crystal & space group & case & theory & result \\
\hline
Ba2CN2H2 & P-3m1 & - & DFT-HSE06 & crystallographic density Dx 3.666 g/cm3; average nearest-neighbour interatomic distance 2.048 angstrom; a 4.382 angstrom; lattice constant c 8.625 angstrom; mean Ba-site bond distance (CN = 7) 2.756 angstrom \\
Zr5Bi4 & P63/mcm & - & DFT-r2SCAN & crystallographic density Dx 9.963 g/cm3; average nearest-neighbour interatomic distance 2.994 angstrom; a 9.040 angstrom; lattice constant c 6.085 angstrom; mean first-shell distance at the Bi site 3.118 angstrom \\
Al4NPAs2 & #156 & - & DFT-r2SCAN & crystallographic density Dx 3.331 g/cm3; average nearest-neighbour interatomic distance 2.215 angstrom; a 3.763 angstrom; lattice constant c 12.31 angstrom; mean first-shell distance at the Al site 2.296 angstrom \\
Pb2CrWO6 & #225 & - & DFT-r2SCAN & crystallographic density Dx 10.03 g/cm3; average nearest-neighbour interatomic distance 2.133 angstrom; a 7.907 angstrom; mean Cr-site bond distance (CN = 6) 1.990 angstrom \\
SnSi2 & #225 & - & DFT-PBEsol & crystallographic density Dx 4.292 g/cm3; average nearest-neighbour interatomic distance 2.801 angstrom; a 6.468 angstrom; shortest distance between tin and a neighbouring atom 2.801 angstrom \\
Ta2Re2STe7 & #156 & - & r2SCAN+rVV10 & crystallographic density Dx 8.999 g/cm3; average nearest-neighbour interatomic distance 2.693 angstrom; a 3.609 angstrom; lattice constant c 27.16 angstrom; mean first-shell distance at the Ta site 2.690 angstrom \\
GdScSn & I4/mmm & - & DFT-PBEsol & crystallographic density Dx 6.818 g/cm3; average nearest-neighbour interatomic distance 3.079 angstrom; a 4.392 angstrom; lattice constant c 16.21 angstrom; mean Sn-site bond distance (CN = 9) 3.119 angstrom \\
LiFeI4 & P2/m & spins alternating (100) planes & r2SCAN+rVV10 & crystallographic density Dx 4.950 g/cm3; average nearest-neighbour interatomic distance 2.784 angstrom \\
C16H8F2N2S2 & #14 & - & rVV10 & crystallographic density Dx 1.640 g/cm3; average nearest-neighbour interatomic distance 1.242 angstrom; a 8.065 angstrom; b 6.064 angstrom; lattice constant c 14.05 angstrom; conventional unit cell angle β 103.1 degrees \\
PtIr4Al5 & #83 & - & DFT-PBEsol & crystallographic density Dx 13.46 g/cm3; average nearest-neighbour interatomic distance 2.582 angstrom; a 6.749 angstrom; lattice constant c 2.978 angstrom; mean Ir-site bond distance (CN = 8) 2.598 angstrom \\
Ag2MnSiSe4 & I-4 & - & DFT-r2SCAN & crystallographic density Dx 5.148 g/cm3; average nearest-neighbour interatomic distance 2.412 angstrom; a 5.968 angstrom; lattice constant c 11.13 angstrom; mean Ag-site bond distance (CN = 4) 2.663 angstrom \\
LiK2F6 & P-62m & - & DFT-r2SCAN & crystallographic density Dx 2.671 g/cm3; average nearest-neighbour interatomic distance 2.197 angstrom; a 6.507 angstrom; lattice constant c 3.377 angstrom; mean K-site bond distance (CN = 6) 2.691 angstrom \\
Ge5S3Se6Te & P3m1 & - & rev-vdW-DF2 & crystallographic density Dx 5.232 g/cm3; average nearest-neighbour interatomic distance 2.563 angstrom; a 3.556 angstrom; lattice constant c 30.74 angstrom; mean Ge-site bond distance (CN = 6) 2.589 angstrom \\
Al4ZrGeSe10 & #38 & - & DFT-r2SCAN & crystallographic density Dx 4.489 g/cm3; average nearest-neighbour interatomic distance 2.513 angstrom; a 12.26 angstrom; b 5.120 angstrom; lattice constant c 12.51 angstrom; mean first-shell distance at the Se site 2.593 angstrom \\
CaYFe2O5 & P4/mmm & - & DFT-r2SCAN & crystallographic density Dx 4.957 g/cm3; average nearest-neighbour interatomic distance 2.080 angstrom; a 3.849 angstrom; lattice constant c 7.249 angstrom; mean Ca-site bond distance (CN = 12) 2.850 angstrom \\
Sr2IrPt3Tl4 & #115 & - & DFT-r2SCAN & crystallographic density Dx 12.27 g/cm3; average nearest-neighbour interatomic distance 2.869 angstrom; a 4.507 angstrom; lattice constant c 11.79 angstrom; mean first-shell distance at the Tl site 2.758 angstrom \\